formula  space group  case  lab value  method  remark  surface formation energy [J m-2]
ferroelectric LN(11-20) surface  R3c  10.4 Å film  -  GGA-PBE  -  0.91
w-boron nitride(10-10) surface  P63mc  15.5 Å film  -  non-SCC DFTB+LJ (tight binding)  -  1.17
Si2TaTi(100) surface  Immm  8.9 Å film  -  LDA  doubtful: it includes the strain energy of another functional's geometry  2.43
TaNbC2  C2/m  (100) surface, 11.1 Å film  -  RPBE  doubtful: it includes the strain energy of another functional's geometry  1.32
WMoSi4  Cmme  (110) surface, 3.9 Å film  -  GGA-PBEsol  -  2.81
Zr2Ti3N5  C2/m  (001) surface, 14.6 Å film  -  PET-MAD-S 1.6 (machine-learned potential)  -  2.01
fcc indium(001) surface  -  21.6 Å film  In (I4/mmm): mean surface energy 0.6 J/m²  GGA-PBE  -  0.32
zinc-blende mercuric selenide(110) surface  -  6.5 Å film  -  PBEsol+D3  doubtful: it includes the strain energy of another functional's geometry  0.37
thorium dodecaboride(001) surface  Fm-3m  7.6 Å film  -  SevenNet-0 (machine-learned potential)  -  1.94
NiSi2Ti(100) surface  Pmmn  3.8 Å film  -  PET-OMat-S (machine-learned potential)  -  1.35
CGeSi2(100) surface  Pmn21  8.1 Å film  -  GGA-PBE  doubtful: it includes the strain energy of another functional's geometry  0.60
O6Pb2TaY(010) surface  Amm2  6.2 Å film  -  GGA-PBE  -  0.48
corundum-type indium sesquioxide(10-11) surface  R-3c  9.2 Å film  -  PET-OMAD-S (machine-learned potential)  -  1.56
ordered Ga0.75Al0.25P0.5As0.5(010) surface  Cm  9.8 Å film  -  PET-OMat-S+D3(BJ) (machine-learned potential)  -  0.95
In2PSb  R3m  (11-20) surface, 8.8 Å film  -  PBE+D3(BJ)  doubtful: it includes the strain energy of another functional's geometry  0.54
ordered AlP0.5As0.5(11-20) surface  R3m  17.8 Å film  -  MACE-MPA-0 (machine-learned potential)  -  0.71
Cd3Hg2S3Se2  R3m  (11-20) surface, 6.4 Å film  -  r²SCAN  -  0.36
PdNi  Pmmn  (001) surface, 10.8 Å film  -  SevenNet-0 (machine-learned potential)  -  1.43
ordered GeS0.5Te0.5(010) surface  Cm  8.0 Å film  -  CHGNet 0.3.0 (machine-learned potential)  -  0.10
B2 cobalt aluminide(110) surface  Pm-3m  4.0 Å film  -  MEAM (force field)  -  1.53
AuSbTe2(11-20) surface  R3m  4.2 Å film  -  GGA-PBEsol  -  0.39
CoNiSnSi  P4mm  (110) surface, 9.1 Å film  -  PET-OMat-S (machine-learned potential)  -  0.78
AlH3  R-3c  (11-20) surface, 4.4 Å film  -  GGA-PBEsol  -  0.68
Ti3Sn  Pm-3m  (111) surface, 4.8 Å film  -  PET-OMAD-S (machine-learned potential)  -  1.50
ordered In0.4Al0.6As(11-20) surface  R3m  6.2 Å film  -  GGA-PBEsol  -  0.70
h-BN-type magnesia(11-20) surface  -  3.5 Å film  MgO (Fm-3m): mean surface energy 1 J/m² (298 K, in vacuum or inert gas)  PET-OMAD-S (machine-learned potential)  -  1.25
copper(II) oxide(101) surface  P42/mmc  5.1 Å film  -  GGA-PBE  -  0.45
CoFeMnNi(110) surface  P4mm  8.2 Å film  -  CHGNet 0.3.0 (machine-learned potential)  -  1.15
NiPdSi2(010) surface  Pmn21  5.4 Å film  -  vdW-DF2  doubtful: it includes the strain energy of another functional's geometry  1.10
AgInLi2(110) surface  F-43m  11.5 Å film  -  r²SCAN  doubtful: it includes the strain energy of another functional's geometry  0.84
ordered Ga0.2Al0.8P(11-20) surface  R3m  3.9 Å film  -  MACE-MPA-0 (machine-learned potential)  -  0.74
IrO4Sn(110) surface  I41md  6.9 Å film  -  GGA-PBE  doubtful: it includes the strain energy of another functional's geometry  1.29